Task: estimate the rev-vdW-DF2//r2SCAN+rVV10 result for W(CO)$_{6}$ on the fluorinated β-Ga$_{2}$O$_{3}$(010) surface carrying 2.9 terminal and 8.7 bridging F atoms per nm² (coverage 0.73 per nm², intact) (remark: not checked against measurements; the surface is metastable, as it has a lower form).
Answer: adsorption energy (negative if bound) -0.74 eV

Task: estimate the r2SCAN+rVV10 result for antipolar o-ZrO$_{2}$ (Pbca) with 3.12% of cation sites occupied by Ca and 6.25% by Nb (stress-free, one quasi-random Zr29Nb2CaO64 cell) (remark: not checked against measurements).
Answer: energy referenced to the polar Pca21 structure -14.1 meV per formula unit

Task: estimate the PBEsol on HSE06 geometries result for V$_{O}$–Si$_{La}$ in hexagonal lanthana in No. 164 (charge 0, spin 1/2, on the O site with 4 La at a mean 2.39 Å, about Cs symmetry, nucleus: La with 7 O at 2.33 to 2.77 Å, 3.85 Å from the atom with the most spin, mean of 2 alike) (remark: this charge is never the stable one).
Answer: integrated spin magnetization in the atom's Voronoi volume 0.008 electrons

Task: estimate the r2SCAN on HSE06 geometries result for Ge$_{Al}$–Cl$_{O}$ in corundum (aluminum oxide) (charge +1, spin 1/2, about C1 symmetry, nucleus: O with 1 Ge at 1.83 Å and 3 Al at 1.85 to 2.02 Å, 1.83 Å from the atom with the most spin) (remark: this charge is never the stable one; in a test radical the isotropic part was over 25% off the all-electron value).
Answer: ¹⁷O Fermi contact term -109 MHz and ¹⁷O anisotropic hfi parameter (A∥ − a)/2 -18.9 MHz

Q: What does r2SCAN on r2SCAN+rVV10 geometries give for a C atom (bonded to 2 H and 2 C; one of 2 alike) of intact adsorbed BuSH on clean NiSi(010) surface (indexed in Pnma with b as the shortest axis) (coverage 0.89 per nm²) (remark: the thin slab distorts; the surface is metastable, as it has a lower form; at best metastable, as a reacted form is lower)?
A: The Bader charge on C in the ground state is 0.10 e and the range of initial-state C 1s core-level shifts among like atoms (max − min) is 0.29 eV.

Q: What does HSE give for a Fe$_{i}$ center in gallium(III) nitride (charge +3, 5 unpaired electrons)?
A: The smallest eigenvalue of the on-site force-constant matrix of Fe is 14.9 eV/Å², the middle eigenvalue of the on-site force-constant matrix of Fe is 20.1 eV/Å² and the on-site IFC of Fe (stiffest axis) is 20.1 eV/Å².

Task: estimate the r2SCAN ΔSCF on HSE06 geometries result for a Si atom (bonded to 4 C at 1.87 to 1.92 Å; 2.9 Å from the defect's centre; 3.2 Å into the 4H-SiC from the interface at the Si face (0001) of 4H-SiC) at a regular C-C bond with added O (charge 0; 0.5 Å into the 4H-SiC from the interface at the Si face (0001) of 4H-SiC) in a stack of model 4 of the polar SiO$_{2}$/4H-SiC interfaces (remark: atoms' shifts narrowly missed their lab check; one small model of the interface; a bond of the stack has broken; the named bond stays whole, and another breaks; the frozen core made Si's shifts 12% too large in test molecules).
Answer: Si 2p binding energy minus its average over interior sites of the 4H-SiC without the defect 0.00 eV

Task: estimate the BEEF-vdW on rescaled rev-vdW-DF2 geometries result for N diffusion into the Mo(100) surface (the most weakly bound atom of an adsorbed layer of 5.0 N atoms/nm² (4 per cell), with the others left on the surface, from its most stable site on the surface to that up to 2.15 Å deep) (remark: not checked against measurements).
Answer: energy barrier for the entire pathway, neglecting zero-point vibrational energy 2.44 eV

Task: estimate the DLPNO-CCSD(T)/CBS//B3LYP-D4 plus ωB97M-V/SMD solvation result for B–N bond cleavage in B(NH$_{2}$)$_{2}$–NHB(NH$_{2}$)$_{2}$ (cluster model of BN) by aqueous F⁻ (3 further explicit waters, etchant at 1 mol/L, associative path) (remark: this method missed its lab check).
Answer: product-complex free energy at 25 °C, referenced to the free reactants 55.4 kJ/mol

Task: estimate the r²SCAN result for Sc on Si's site next to Sc on Si's site in 4H-SiC in P63mc (on the quasi-cubic site of Si and the quasi-cubic site of Si, net spin 1 μB at charge -1 and 0 μB at charge -2) (remark: the pair isn't bound at some charges; such values missed their lab check).
Answer: PL FWHM (0 K, electron capture, initial charge -1) 0.37 eV and full width at half maximum of the emission band at 0 K for hole capture at charge -2 0.25 eV

Task: estimate the CCSD(T)//ωB97X-D3(BJ) result for the gas-phase dissociation CrCpF → CrF + Cp (remark: not checked against measurements).
Answer: BDE at 0 K 3.43 eV

Q: What does HSE give for interstitial O near the interface of amorphous Al2O3 on β-Ga2O3(-201) (4.2 Å into the β-Ga2O3 from interface 1, bonded to 2 O at charge +2, bonded to 3 Ga at charge -2) (remark: one site in one model; not converged with the cell's size; this method missed its lab check; includes rebonding)?
A: The offset ΔQ of the potential energy minima in the configuration coordinate diagram, 0/-2 is 9.0 amu^½ Å.

Task: estimate the HSE result for Pt on Zr's site in monoclinic ZrO2 in P21/c (net spin 0 μB at charge -2 and 1 μB at charge -3) (remark: one charge is never the lowest (negative U); from an extrapolated curve; such values missed their lab check).
Answer: lattice relaxation energy in charge state -3, starting from the relaxed structure of charge state -2 1.19 eV and Huang–Rhys factor for lattice relaxation after the charge-state change -2 → -3, evaluated in charge state -3 28

Task: estimate the PBEsol on r2SCAN geometries result for a Re$_{Mo}$ center in molybdenum disilicide in No. 139 (rich limits set by the pure elements or spontaneous vacancies, ignoring other compounds) (remark: not checked against measurements; may not be converged with the cell's size).
Answer: heat of solution of bulk rhenium at the Mo-rich limit 0.36 eV and heat of solution of bulk rhenium at the Si-rich limit -1.45 eV

Q: What does harmonic transition-state theory on optB88-vdW//rev-vdW-DF2 give for the reaction Rh(MeCp)* → Rh(cyclo[C(CH2)CHCHCHCH])* + H* on Rh(100) (remark: the same calculation in rev-vdW-DF2 missed its lab check on barriers; a ligand is bound by another atom than usual; an adsorbate's ring lies on the surface, and has nearly left its metal; the barrier may be too low, as DFT didn't follow the whole path)?
A: The log10 k$_{fwd}$ (s⁻¹) at 200 °C is 8.4, the log10 k$_{fwd}$ (s⁻¹) at 300 °C is 9.2 and the log10 k$_{fwd}$ (s⁻¹) at 400 °C is 9.8.

Q: What does r2SCAN+rVV10 give for one Kr atom in amorphous LaAlO3 (remark: not checked against measurements; a learned potential made the glass; in some cells the energy may include a settling of the glass, or counted from a lower form of the glass)?
A: The incorporation energy at the lowest-energy site (relative to the isolated gas species, negative if bound, median of 5 supercells) is 1.03 eV and the ΔE$_{sol}$ with ZPE (most stable site, relative to the free gas, < 0 if bound, median of 5 cells) is 1.05 eV.

Task: estimate the B2GP-PLYP-D3(BJ)//ωB97X-D3(BJ) result for the gas-phase dissociation CrO2(OH)(OtBu) → CrO2(OH) + OtBu (remark: not checked against measurements; the double hybrid and the other functionals disagree; spin-contaminated).
Answer: BDE at 0 K 6.13 eV

Task: estimate the rev-vdW-DF2 result for the band of the O-H stretch of hydrogen-bonded OH bonded to Si (the 3rd highest in wavenumber of 3 such; one mode per cell) at the reacting site after the step O-SiMe3* + Sn(NMe2)4 → O-Sn(NMe2)3* + SiMe3(NMe2) (earlier: SiMe3(NMe2) binds at O-H and loses NMe2 as HNMe2) on α-cristobalite SiO2(101) with 4.9 single silanols per nm² (1.6 nm² cell) (remark: such values missed their lab check in r2SCAN+rVV10; the product may have lower forms).
Answer: harmonic frequency ω 2731 cm-1

Task: estimate the binary-encounter-Bethe (BEB) theory on G0W0 levels//ωB97X-D3(BJ) result for gaseous Te(NEt2)(OH) (name: (diethylamido)(hydroxo)tellurium) (remark: this method missed its lab check).
Answer: maximum total electron ionization cross section σ$_{max}$ 21.7 Å²

Q: What does harmonic transition-state theory on r2SCAN+rVV10//rev-vdW-DF2 give for the reaction Al(EtCp)Cl2* → Al(EtCp)Cl* + Cl* on Al-terminated NiAl(100) (remark: the same calculation in rev-vdW-DF2 missed its lab check on barriers; an adsorbate's ring lies on the surface, and has nearly left its metal)?
A: The log10 k$_{fwd}$ (s⁻¹) at 200 °C is 6.6, the log10 k$_{fwd}$ (s⁻¹) at 300 °C is 7.6, the log10 k$_{fwd}$ (s⁻¹) at 400 °C is 8.2 and the log10(k$_{rev}$/s⁻¹) at 300 °C, per site at unit coverages is 8.4.

Task: estimate the binary-encounter-Bethe (BEB) theory on G0W0 levels//ωB97X-D3(BJ) result for gaseous TiMeF2 (name: difluoro(methyl)titanium) (remark: not checked against measurements).
Answer: total ionisation cross section σ$_{ion}$ for 10 eV electrons 0.0509 Å², total ionisation cross section σ$_{ion}$ for 12 eV electrons 0.281 Å², total ionisation cross section σ$_{ion}$ for 15 eV electrons 0.785 Å², total ionisation cross section σ$_{ion}$ for 20 eV electrons 2.66 Å², total ionisation cross section σ$_{ion}$ for 30 eV electrons 5.45 Å² and total ionisation cross section σ$_{ion}$ for 50 eV electrons 8.00 Å²

Q: What does ωB97M-V//ωB97X-D3(BJ) give for the gas-phase DEA channel CoCl$_{2}$(thf) + e⁻ → CoCl(thf)⁻ (weakly bound fragment complex) + Cl (thf: tetrahydrofuran) (remark: not checked against measurements)?
A: The thermochemical threshold E$_{th}$(0 K) is 3.49 eV.

Q: What does r²SCAN give for the recoil ejection of HfCl2 from the surface of monoclinic HfO$_{2}$ ($\bar{1}$11) slab, initially bare and then modified by exchanging O for 2 Cl (5.3 per nm²) (kick along the outward normal to the group HfCl2 as a whole with ligands that it shared with its neighbours, which has 4 Hf-O and 2 Cl-Hf bonds to the surface and whose Hf lies 5.73 Å below the highest atom, 1.31 nm² cell at 0 K)?
A: The mean Bader charge on the bonded O neighbors before the kick is -1.29 e.

Task: estimate the PW6B95-D3(BJ)//ωB97X-D3(BJ) result for the gas-phase ligand exchange Ti(CH3)2CpCl + Al(CH3)3 → Ti(CH3)3Cp + Al(CH3)2Cl (remark: not checked against measurements; the saddle lies below the separated products).
Answer: H(TS) − H(separated reactants) at 298 K on the singlet (S = 0) surface -37.2 kJ/mol